Simulation summary

DFT-PBE gives tetragonal HfCoPt<sub>6</sub> in #123 a density of electronic states g(E) within roughly 0.4 eV on either side of the Fermi level of 0.980 states/eV per atom and a largest local magnetic moment (spin contribution) of 2.124 μ_B.
LAK predicts that rhombohedral CoNi<sub>3</sub>Si<sub>8</sub> in #166 has a density of electronic states g(E) within roughly 0.4 eV on either side of the Fermi level of 0.188 states/eV per atom.
WC predicts that orthorhombic HfTi<sub>2</sub>NbSi<sub>8</sub> in #38 has a density of electronic states g(E) within roughly 0.4 eV on either side of the Fermi level of 0.338 states/eV per atom.
DFT-PBE predicts that tetragonal Hf<sub>3</sub>NbO<sub>8</sub> in #115 (under biaxial strain of +2% in the (001) plane) (remark: doubtful: the average over energy may be far from the value at the Fermi level itself, and can even change the other way) has a density of electronic states g(E) within roughly 0.4 eV on either side of the Fermi level of 0.254 states/eV per atom.
DFT (LDA) gives tetragonal La<sub>2</sub>MnSb<sub>4</sub> in #115 a density of electronic states g(E) within roughly 0.4 eV on either side of the Fermi level of 0.460 states/eV per atom and a largest local magnetic moment (spin contribution) of 3.576 μ_B.
SCAN predicts that tetragonal ReWMo<sub>2</sub>O<sub>12</sub> in #107 (+1.2% strain applied along the [001] axis) (remark: doubtful) has a density of electronic states g(E) within roughly 0.4 eV on either side of the Fermi level of 0.141 states/eV per atom.
DFT (LDA) gives cubic LiAg<sub>2</sub>Al in #221 (remark: doubtful) a density of electronic states g(E) within roughly 0.4 eV on either side of the Fermi level of 0.297 states/eV per atom.
rev-vdW-DF2 predicts that Ti3Hf3Al2C4 in P-3m1 has a density of electronic states g(E) within roughly 0.4 eV on either side of the Fermi level of 0.288 states/eV per atom.
rev-vdW-DF2 predicts that HfTa4W2C7 in R3m (+1.5% biaxial strain in the (0001) plane) has a density of electronic states g(E) within roughly 0.4 eV on either side of the Fermi level of 0.336 states/eV per atom.
revTPSS gives RuPd3Si8 in C2/m (at 4.5 GPa) a density of electronic states g(E) within roughly 0.4 eV on either side of the Fermi level of 0.221 states/eV per atom.
DFT-r2SCAN gives HfZr5N6 in C2/m (+1.5% biaxial strain in the (010) plane) a density of electronic states g(E) within roughly 0.4 eV on either side of the Fermi level of 0.309 states/eV per atom, an E(ε) − E(0) of 8.158 meV/atom and an avg. in-plane stress (+ = tension) of 7.368 GPa.
DFT-r2SCAN predicts that monoclinic Zr<sub>3</sub>CN<sub>2</sub> in #12 (ordering with C2/m symmetry, 50% of pairs unlike) has a density of electronic states g(E) within roughly 0.4 eV on either side of the Fermi level of 0.282 states/eV per atom.
DFT-PBE gives orthorhombic NbWMo<sub>2</sub>S<sub>8</sub> in #25 (-3% strain applied along the [100] axis) (remark: doubtful) a density of electronic states g(E) within roughly 0.4 eV on either side of the Fermi level of 0.234 states/eV per atom.
revPBE gives monoclinic HfNbV<sub>2</sub>O<sub>8</sub> in #10 (remark: doubtful: the average over energy may be far from the value at the Fermi level itself, and can even change the other way) a density of electronic states g(E) within roughly 0.4 eV on either side of the Fermi level of 0.519 states/eV per atom.
DFT-PBEsol predicts that trigonal Au<sub>2</sub>In<sub>6</sub>Sn in #164 (ordering with P3m1 symmetry, 33% of pairs unlike) (remark: doubtful) has a density of electronic states g(E) within roughly 0.4 eV on either side of the Fermi level of 0.343 states/eV per atom.
DFT-r2SCAN gives trigonal ordered Hf<sub>0.5</sub>Zr<sub>1.5</sub>RuN<sub>3</sub> in #164 a density of electronic states g(E) within roughly 0.4 eV on either side of the Fermi level of 0.414 states/eV per atom.
DFT-PBE gives orthorhombic In<sub>3</sub>PSb<sub>2</sub> in #69 (remark: doubtful: the cell's symmetry or starting geometry may have kept it from a lower structure) a density of electronic states g(E) within roughly 0.4 eV on either side of the Fermi level of 0.553 states/eV per atom.
DFT-r2SCAN gives orthorhombic NbMoCSi in #25 a density of electronic states g(E) within roughly 0.4 eV on either side of the Fermi level of 0.589 states/eV per atom and an E − E(P3m1 order, 14% unlike pairs) of 7.690 meV/atom.
WC gives MoTi2CN2 in P-3m1 a density of electronic states g(E) within roughly 0.4 eV on either side of the Fermi level of 0.406 states/eV per atom.
WC gives tetragonal ordered Al<sub>0.5</sub>In<sub>0.5</sub> in #123 a density of electronic states g(E) within roughly 0.4 eV on either side of the Fermi level of 0.434 states/eV per atom.
DFT (LDA) predicts that tetragonal Sr<sub>3</sub>Co<sub>2</sub>O<sub>5</sub>Br<sub>2</sub> in #139 has a density of electronic states g(E) within roughly 0.4 eV on either side of the Fermi level of 0.579 states/eV per atom, a spin polarization P close to the Fermi level of -66.58 % and a largest local magnetic moment (spin contribution) of 1.195 μ_B.
DFT-PBEsol gives tetragonal Mn<sub>2</sub>Fe<sub>2</sub>Co<sub>10</sub>NiPd in #139 (under biaxial strain of -1% in the (001) plane) a density of electronic states g(E) within roughly 0.4 eV on either side of the Fermi level of 1.360 states/eV per atom, a spin polarization P close to the Fermi level of -3.68 %, a largest local magnetic moment (spin contribution) of 2.691 μ_B, an E(ε) − E(0) of 2.319 meV/atom and an avg. in-plane stress (+ = tension) of -3.121 GPa.
GFN1-xTB (tight binding) predicts that orthorhombic NbMo<sub>3</sub>Se<sub>8</sub> in #25 (under biaxial strain of -1.5% in the (001) plane) (remark: doubtful: it relaxed to a cell whose proportions differ from the given one's by over 8%) has a density of electronic states g(E) within roughly 0.4 eV on either side of the Fermi level of 0.318 states/eV per atom, an E(ε) − E(0) of 3.190 meV/atom and an avg. in-plane stress (+ = tension) of -1.909 GPa.
PBE+D3(BJ) gives the hafnium molybdenum rhenium sulfide HfMo2ReS8 in P3m1 a density of electronic states g(E) within roughly 0.4 eV on either side of the Fermi level of 0.265 states/eV per atom, a spin polarization P close to the Fermi level of 14.61 % and a largest local magnetic moment (spin contribution) of 0.398 μ_B.